(001)-oriented monoclinic HfO2 after surface hydroxylation (7.6 × 10¹⁴ OH/cm² in bridging sites), surface Hf atom (bonded to 6 O, and to Cl of the adsorbate; 1.1 Å below the adsorbate-free surface's top heavy atom) beside intact adsorbed AlCl3, coverage 0.95 per nm² by HSE06 ΔSCF on r2SCAN+rVV10 geometries (remark: its lab check passed, but had no case like this; its calibration, in a metal, may not carry over; at best metastable, as a reacted form is lower; less sure for a transition metal in a compound) -> Hf 4f7/2 core ionization energy (relative to the vacuum level of the surface with no adsorbate, calibrated using one experimental peak) 21.84 eV
the aqueous oxidation of the Si-Si bond of Si(OH)3-SiH2CH3 (a cluster model of carbon-doped silicon) by peracetic acid, 3 further explicit waters, etchant at 1 mol/L, multistep oxidation by ωB97M-V/C-PCM//B3LYP-D4 (remark: this method missed its lab check; in ωB97M-V/SMD it lies below a neighboring minimum, so is no barrier from that side) -> relative Gibbs energy of TS2 (hydrogen transfer, 25 °C, separated reactants as zero) 65.4 kJ mol⁻¹
amorphous Ta2O5, one Kr atom, at one cell's lowest site, centred 3.22 Å from the nearest atom of the undisturbed glass, closest contact Kr to O 3.25 Å by PBE0-D3(BJ) on r2SCAN+rVV10 geometries (remark: not checked against measurements; a learned potential made the glass) -> solution energy (relative to the free gas, negative if bound) -0.34 eV
O vacancy filled by one H in amorphous In-Hf-Zn oxide, In:Hf:Zn atomic ratio 3:1:2 by HSE06 (remark: a learned potential made the glass; not checked against measurements; the RPA puts such levels lower in energy; some of its traps are shallow in r2SCAN, and may ionise in a larger cell; at some sites another trap is over 1 eV lower) -> std. dev. of the charge-state transition level ε(+1/-1) over sites 0.36 eV, standard deviation of the (+1/-1) charge transition level over sites, after any downhill hop in each charge state 0.31 eV
amorphous indium gallium zinc oxide with an atomic ratio of In:Ga:Zn = 3:1:1, O atom (bonded to 3 In and 1 Zn; 3.08 Å from the defect) at an O vacancy (charge +2; the missing O was bonded to 3 In; nearest metals In at 2.2 Å, In at 2.5 Å, In at 3.1 Å, Ga at 3.5 Å and In at 3.5 Å) by r²SCAN (remark: not checked against measurements; a learned potential made the glass; without the cell's charged background, about 0.2 eV higher per unit of positive charge; with the core hole its sign may differ) -> ΔEB(O 1s, initial state) with respect to the pristine-film O average 0.55 eV, ΔEB(O 1s, initial state) with respect to the same site in the defect-free cell 0.17 eV
Al(CH3)3 adsorbed on Al-terminated Al3Ti(110) precovered with 17.9 Ti per nm², 1.4 nm² cell by optB88-vdW//rev-vdW-DF2 (remark: the same calculation in rev-vdW-DF2 missed its lab check on clean surfaces; the surface itself rearranges; the program warned about an electronic state; an adsorbed state may be short-lived; it may split as it lands) -> E_ads (negative if bound) -3.16 eV
(101) surface of α-cristobalite SiO2 with 4.9 Q³ silanols/nm², band of the rock of CH3 bonded to C (mixed with the rock of CH2 bonded to C and Ru; the higher in wavenumber of 2 such; one mode per cell) at the reacting site after the step O-H* + Ru(EtCp)(dmpd) → O-Ru(dmpd)* + EtCpH (dmpd = 2,4-dimethylpentadienyl), 1.6 nm² cell by r2SCAN+rVV10 (remark: not checked against measurements; the product may have lower forms) -> absolute IR intensity A per cell (E-field perpendicular to the surface) 18 km/mol
amorphous oxide of In and Zn in the atomic ratio 1:1, O atom (bonded to 3 In and 1 Zn; 2.97 Å from the defect) at an O vacancy with one H 4.2 Å away (charge +1; as H on metal; the missing O was bonded to 3 In and 1 Zn; the metals nearest to the vacant site are In at 2.0 Å, In at 2.3 Å, In at 2.5 Å, Zn at 2.6 Å and Zn at 2.6 Å) by r²SCAN (remark: such values missed their lab check; a learned potential made the glass) -> C_Q(¹⁷O) 1.46 MHz, EFG tensor asymmetry 0.84
clean (001)-oriented C54 TiSi2 surface, surface Ti atom (bonded to 8 Si, and to I of the adsorbate; level with the adsorbate-free surface's top heavy atom; one of 4 alike) beside reacted SiI4 (split into Si (on Si and Ti) and 4 × I (on Ti)), coverage 0.64 per nm² by RPBE ΔSCF on r2SCAN+rVV10 geometries (remark: its lab check passed, but had no case like this; the thin slab distorts; the surface is metastable, as it has a lower form; its calibration, in a metal, may not carry over; other products may be lower) -> Ti 2p3/2 BE (vs. EF, one-point calibration to experiment) 454.02 eV
bare GaN(10-10), ordered monolayer of the phosphonic acid C8H19O3P (R-PO(OH)2 → RPO3H* + H*, R = octyl, H* on a surface anion), 3.04 molecules per nm², 1 per cell by BEEF-vdW on rev-vdW-DF2 geometries (remark: this kind of calculation missed its lab check; such changes were mostly too negative; protons moved, so the layer isn't quite the equation's product) -> coating-induced work function change Δφ from the vacuum level shift under flat-band conditions 0.66 eV
H-covered AlN(000-1), neutral Sb atom on N's site, H on three top atoms in four, 1.00 nm² cell by RPBE//r2SCAN+rVV10 (remark: r2SCAN+rVV10 missed its lab check; includes a rearrangement of the surface) -> segregation energy from the fifth atomic layer to the top atomic layer (a covered site) (negative if favourable) -4.08 eV, segregation energy from the fifth atomic layer to the top atomic layer (a threefold site) (negative if favourable) -5.47 eV, ΔE_seg from layer 5 to layer 3 (negative = favourable) -0.44 eV
Ta5N6 (P63/mcm), Rh on N's site by r²SCAN (remark: not checked against measurements; the ideal crystal is unstable in this method) -> E_sol(Rh) vs. bulk Rh and N2 3.60 eV
bare monoclinic-phase ZrO2(-111), reaction Ti(NMe2)4 → Ti(NMe2)3* + NMe2* (dissociative adsorption), 1.33 nm² cell by r2SCAN+rVV10 (remark: not checked against measurements) -> reactant Ead (negative for exothermic adsorption) -3.03 eV, reaction energy ΔEr with respect to the isolated reactants -2.24 eV, ΔEr (separated reactants → product) at the best site found -3.58 eV
O_i near the a-ZrO2/a-Al2O3 interface, 4.3 Å into the amorphous ZrO2 from interface 1, bonded to 1 O + 2 Zr at charge +2, bonded to 3 Zr at charge -2 by HSE06 (remark: one site in one model; a metastable level; its depth differs with its charge; this method missed its lab check; includes rebonding) -> Franck–Condon (vertical) transition level from charge +1 to 0, above Ev of a-ZrO2 3.04 eV, E_relax after vertical transition (+1 → 0) 2.02 eV, ΔQ = (Σ mi ΔR_i²)^½ between charge states +1 and 0 15.6 amu^½ Å
a-BN with sp² hybridization, reaction B-N + H2S → B-SH + H-N of one molecule with one B-N bond, at one 1.48 Å bond picked for a low transition state and for a low product, with the attacked B bonded to 3 N, and the leaving N to 3 B at angles of 102° and 143° to the bond, at the transition state by r2SCAN+rVV10 (remark: the glass is a bond-switching model; the highest of 2 saddles) -> net atomic charge on the attacked B (Bader) 2.09 e, Bader charge q(N) of the leaving atom -2.05 e, Bader charge on the S atom of the molecule -0.09 e, transferred-H Bader charge 0.13 e
(0001) LaF3, ligand transfer F* + HfCl4 → Cl* + HfFCl3, which hands Cl to a top La atom (originally bonded to 9 F), 1.33 nm² cell by r2SCAN+rVV10 -> zero-point correction to the activation barrier from the adsorbed state -0.01 eV, ΔZPE of the transition state relative to the separated reactants 0.03 eV, ΔZPE_ads (before reaction) 0.04 eV, difference in zero-point vibrational energy between the separated products and the separated reactants 0.01 eV
SiH(CH3)3* → Si(CH3)3* + H* on Ru(0001) precovered with 5.9 Cl/nm², 1.02 nm² cell by harmonic transition-state theory on rev-vdW-DF2 (remark: this method missed its lab check on clean surfaces' barriers; any barrier to entering the layer is left out; may be too fast, as any rise to the separated fragments isn't counted) -> log10 of the reactive sticking coefficient at 300 °C, neglecting site blocking by the layer -1.2
nickel disilicide, close-packed B-type step (triangular microfacet) on the (111) surface, fluorite structure, unreconstructed, one layer high by PBEsol (remark: the same calculation in r2SCAN+rVV10 missed its lab check; not converged with the slab's thickness or the k-mesh) -> formation energy per unit step length extrapolated to the non-interacting step limit from terrace widths between 4.4 and 14.3 Å 99.9 meV/Å
Se-substituted BAs (F-43m, 1.56% Se occupancy on the As site, 5.7×10²⁰ cm⁻³), periodic array of neutral dopants, at the undoped r2SCAN lattice, no spin-orbit coupling by LAK on r2SCAN geometries (remark: not checked against measurements) -> EF relative to the CB edge (undoped host, rigid bands, equal number of added electrons) 0.193 eV, rigid-band DOS at EF of the host at the same n-type carrier concentration 4.7e+21 per eV per cm³
gas-phase dissociation ZnCl2(NCMe) → ZnCl2 + MeCN, NCMe: acetonitrile by CCSD(T)//ωB97X-D3(BJ) (remark: not checked against measurements) -> bond strength (BDE, 0 K) 0.66 eV
a W vacancy near the interface of amorphous HfO2 on monolayer WSe2, 3.2 Å into the monolayer WSe2 from interface 2, at a site bonded to 6 Se by HISS (remark: one site in one model; shallow levels aren't counted; the carrier is trapped on other atoms nearby; a broken-symmetry spin state) -> energetically favored charge state with EF at the top of the valence band of monolayer WSe2 0.00 e, stable defect charge at EC − EF = 0 in 1L WSe2 -4 e
perovskite-type KTaO3 in which sodium replaces 1 of the potassium atoms in 8 formula units, stress-free, space group Pm-3m by PBEsol (remark: not checked against measurements) -> calculated electronic band gap 2.1 eV
a-SiOₓ with x = 1.5 and one extra Ir atom, charge +2, Fermi level at mid-gap, mean over cells' lowest sites by DD-PBE0 on r2SCAN geometries (remark: not checked against measurements; the glass is a bond-switching model; the glass settled further in some cells) -> solution energy (atomic Ir reference) -2.11 eV
transition state of the gas-phase reaction MoCp2 + cyclo[NHSiH2NHSiH2] → MoH(cyclo[NSiH2NHSiH2])Cp2, singlet path; second reactant: a molecular model of a silazane ring of two Si; surface modeled: silicon nitride by ωB97X-D3(BJ) -> bond-breaking H···N distance 1.30 angstrom, Mayer bond index of the breaking H···N bond 0.36, Mo···H separation in the nascent bond 1.73 angstrom, Mo–H Mayer bond order (forming bond) 0.52, Mo···N separation in the nascent bond 2.20 angstrom, Mo–N Mayer bond order (forming bond) 0.39
single Sr atom on freestanding monolayer 1H-MoSe2 with one Mo and three adjacent Se atoms removed from the upper face by r2SCAN+rVV10 (remark: not checked against measurements; leaving the opening costs more) -> Eb(top→bottom) through the sheet, referenced to the landing site 1.18 eV, penetration barrier from below, relative to the landing site 1.26 eV, Eb for penetration through the sheet, from the most stable site 1.49 eV
reaction Al(CH3CH(CH2)CH3)3I* + Cu* → Al(CH3CH(CH2)CH3)2I* + Cu(CH3CH(CH2)CH3)* on Al/Cu-terminated θ-CuAl2(101) by rev-vdW-DF2 (remark: this method puts whole depositions too far uphill; a bond is so stretched that an adsorbate may be little more than its pieces) -> ΔE_rxn (species adsorbed separately) -0.31 eV
Si(100)-(2×1), with one H on each dimer atom, band of the Si-Cl stretch of Cl bonded to Si (one mode per cell) at the reacting site after the step Si-H* + HfCl4 → Si-Cl* + HfHCl3, 1.2 nm² cell by PBEsol (remark: not checked against measurements; the product may have lower forms) -> absolute IR intensity A per cell (E-field perpendicular to the surface) 24 km/mol
amorphous In-Ga-Zn oxide (In:Ga:Zn = 5:1:6), In atom (bonded to 5 O and 1 H; to 6 O without the defect; 1.81 Å from the defect) at an O vacancy holding one H (charge -1; as H on metal; the missing O was bonded to 2 In and 2 Zn; nearest metals Zn at 2.0 Å, In at 2.0 Å, Zn at 2.2 Å, In at 2.4 Å and Zn at 3.1 Å) by LAK on r2SCAN geometries (remark: such values missed their lab check, which had only other elements; a learned potential made the glass; it may ionize in a larger cell; metals trap two of the electrons, and in HSE06 such forms are almost never as stable as charge +1) -> ¹¹⁵In NMR quadrupolar coupling parameter C_Q -322 MHz
OH-terminated anatase TiO2(001) (4.7 terminal OH nm⁻²), C atom (in C2H4O; bonded to 3 H and C) of reacted MeCHO (turned into C2H5O2 (with OH from the slab, on Ti)), coverage 0.78 per nm² by HSE06 ΔSCF on r2SCAN+rVV10 geometries (remark: not checked against measurements; the real surface's full reconstruction is left out; other products may be lower) -> core-level C 1s binding-energy shift (relative to C bonded to 3 H and C in gaseous MeCHO) -1.35 eV
molybdenum(IV) sulfide (P63/mmc), 2H polytype, in tension along [10-10], other stresses relaxed by optB88-vdW -> true stress in tension at 1% strain 1.91 GPa, true stress in tension at 2.5% strain 4.60 GPa, true stress in tension at 5% strain 8.60 GPa, true stress in tension at 7.5% strain 12.0 GPa, true stress in tension at 10% strain 15.0 GPa, true stress in tension at 12.5% strain 17.5 GPa
clean Mo(110), C atom (in C3H11AlN; bonded to 3 H and N; one of 3 alike) of reacted AlH3(NMe3) (split into C3H11AlN (on Mo) and H (on Mo)), coverage 0.89 per nm² by r2SCAN ΔSCF on r2SCAN+rVV10 geometries (remark: its lab check passed, but had no case like this; other products may be lower; the hole is probably overscreened in this small cell; a charge-transfer final state, so the main line may lie higher) -> C 1s BE (vs. EF, one-point calibration to experiment) 287.57 eV
reaction Rh(C2H4)2(acac)* → Rh(C2H4)2* + acac* on Rh(211) precovered with 7.9 O per nm², 1.78 nm² cell, acac: acetylacetonate by harmonic transition-state theory on RPBE//rev-vdW-DF2 (remark: the barrier may be too high, as the path starts above the reactants' lowest state; the saddle has no imaginary mode on a rigid slab; the layer rearranges into a higher form than its reference, and a lower one may exist; any barrier to entering the layer is left out; DFT didn't follow the whole path; may be too fast, as any rise to the separated fragments isn't counted) -> log10 of the reactive sticking coefficient at 300 °C, neglecting site blocking by the layer -32.0